Simulation summary

Q: What does PBEsol (partly with r2SCAN force constants) + T-matrix and Boltzmann transport give for As_Si in 3C-carborundum (charge state +1, free-carrier scattering neglected, defect concentration 1 × 10²⁰ cm⁻³) (remark: the same calculation in r2SCAN missed its lab check on dopants that give free carriers; the defect's scattering is probably a little low; may not be converged in the phonon mesh)?
A: The lattice thermal conductivity at 200 K is 369 W/(m K), the lattice thermal conductivity at 400 K is 188 W/(m K) and the lattice thermal conductivity at 600 K is 130 W/(m K).